Si dangling bond (backed by three O) with added OH near the interface of nitrided SiO2 on Si(001), 5.9 Å into the amorphous SiO2 from interface 1 by r2SCAN (remark: one site in one model; the site was built around H, so may be tight; a lower structure may be missing; not checked against measurements) → binding energy (positive if bound) relative to a free OH radical (charge 0 before and after) 5.65 eV, binding energy (positive if bound) relative to a free OH radical (Fermi level at the VBM of Si) 5.65 eV, binding energy (positive if bound) relative to a free OH radical (Fermi level at mid-gap of Si) 5.65 eV, binding energy (positive if bound) relative to a free OH radical (Fermi level at the CBM of Si) 5.65 eV